First-principles data

## B2NP in I-42d, +2% uniaxial strain along [100], other dimensions held
r2SCAN meta-GGA results
strain energy per atom: 5.180 meV per atom
uniaxial normal stress (compression negative): 9.975 GPa

## tetragonal BeZn3S4 in #115
GGA-PBEsol results
mh* (harmonic average over directions): 0.412 m_e
G_VRH: 39.78 GPa
E_VRH: 102.9 GPa
elastic stiffness constant C11: 143.5 GPa
elastic stiffness constant C12: 37.39 GPa

## SrPdCu4 in F-43m
GGA-PBEsol results
lowest ω_opt(Γ) (< 0 if imaginary): 81.19 cm^-1

## monoclinic TlHI2 in #15
rVV10 results
theoretical band gap Eg: 2.7 eV

## monoclinic YScAl2N4 in #12
DFT-LDA results
mean atomic volume: 10 Å³/atom

## tetragonal Be2SnSiP4 in #82, +1% isotropic strain within the (001) plane
HSE06 hybrid DFT results
theoretical band gap Eg: 1.7 eV

## cubic MnRuNiAl in #216, +0.75% strain applied along the [001] axis
r2SCAN+rVV10 results
theoretical band gap Eg: 0.0 eV

## HfNbGe2 in R-3m
GGA-PBEsol results
compression modulus: 140 GPa

## Ag4RhCu in I422, on the lattice of Mg4RhCu
MS-B86bl results
theoretical band gap Eg: 0.0 eV

## Hf8Rh2AgAu in I4/mmm, -1% biaxial strain in the (110) plane
PET-MAD-S 1.6 (machine-learned potential) results
lowest ω_opt(Γ) (< 0 if imaginary): 48.35 cm^-1

## cubic TiCu2 in #227
SOGGA11 results
mean atomic volume: 15 Å³/atom

## tetragonal CaTiV2O8 in #119
r2SCAN+D3(BJ) results
mean atomic volume: 12 Å³/atom

## rhombohedral KLaCs2I6 in #146, fixed KLaTl2I6 cell
r2SCAN meta-GGA results
remark: without LO-TO splitting
highest phonon wavenumber at q = 0 (without LO–TO splitting): 158 cm^-1

## monoclinic Ag2Au2SnPbO4 in #5
HISS+SOC results
theoretical smallest direct gap: 2.139 eV

## trigonal Mg2ZnP2 in #156
WC results
remark: doubtful: it includes the strain energy of another functional's geometry
ΔEf: -0.5 eV atom⁻¹

## PtNO2F6 in Cmmm, at 4.5 GPa
optPBE-vdW results
DOS within ~0.2 eV of EF: 0.663 states/eV per atom
DOS spin polarization near EF: -66.81 %
largest atomic spin magnetic moment: 0.440 μB